DFT (PBEsol) predicts that tetragonal Sn3 Sr5 (I4/mcm) has a shear modulus μ of 19 GPa and an E-modulus of 47 GPa.